Computed values

compound & symmetry & system & method & remark & result \\
\hline
CdZn$_{3}$Mg$_{2}$Se$_{4}$Te$_{2}$ & No. 8 & - & HISS & - & cell volume per atom 26.8 A^3/atom \\
La1 O4 Pd1 & #2 & - & DFT (PBEsol) & - & K$_{0}$ 99 GPa \\
ZnBeSe$_{2}$ & No. 115 & under uniaxial strain of +2% in the [001] direction & SOGGA & - & total energy per atom referenced to zero strain 1.638 meV atom⁻¹; σ$_{uniaxial}$ (tensile > 0) 1.451 GPa \\
GaZn$_{3}$Ba$_{2}$ & No. 25 & - & DFT (PBEsol) & - & DOS near E$_{F}$ (about ±0.2 eV) 0.867 states/eV per atom \\
PdIr$_{4}$ & No. 87 & - & MS-PBEl & - & DOS near E$_{F}$ (about ±0.4 eV) 1.036 states/eV per atom \\
YAuTe$_{2}$ & No. 160 & - & rVV10 & - & DOS near E$_{F}$ (about ±0.2 eV) 0.537 states/eV per atom; Fermi velocity averaged over the Fermi surface 1.600 10⁵ m/s \\
CdNa$_{2}$KH$_{5}$ & No. 71 & - & DFT (r2SCAN) & without LO-TO splitting & highest phonon wavenumber at q = 0 (without LO–TO splitting) 1395 cm^-1 \\
SrGa4 & Fmmm & - & HSE12s & - & computed bandgap 0.00 eV \\